DFT results

Nb substitution at W paired with a neighbouring H adatom, free-standing 2D 2H-WSe2 by r2SCAN+rVV10 + SOC (remark: the same atoms are lower as another defect; such values missed their lab check) => E(1−/0) - E_VBM 1.56 eV, E_CBM - E(1−/0) -0.15 eV, vacuum-referenced (0/-1) charge transition level -3.53 eV
Mn_Hf in free-standing monolayer 1T-HfS2 by r2SCAN+rVV10 + SOC (remark: one charge is never the lowest in HSE06 (negative U); such values missed their lab check) => E(1+/2+) - E_VBM 0.11 eV, E_CBM - E(1+/2+) 1.46 eV, vacuum-referenced (+2/+1) charge transition level -6.54 eV, E(0/1+) - E_VBM -1.33 eV, E_CBM - E(0/1+) 2.89 eV, vacuum-referenced (+1/0) charge transition level -7.97 eV
4H-silicon carbide, Pd at the Si position, hexagonal Si site, spin moment 0 μB in charge state +2 and 1 μB in charge state +1 by DFT-HSE06 => E(1+/2+) - E_VBM 0.35 eV, E_CBM - E(1+/2+) 2.79 eV
c-silicon, interstitial Cr, total spin moment of 5 μB in the +1 charge state and 4 μB in the 0 charge state by DD-r2SCAN => E(0/1+) - E_VBM 1.07 eV, E_CBM - E(0/1+) 0.08 eV [measured: Si (Fd-3m): defect level above the valence band 0.95 eV (for Cr, donor (0/+), interstitial), defect level below the conduction band 0.22 eV (for Cr, donor 0/+, interstitial)]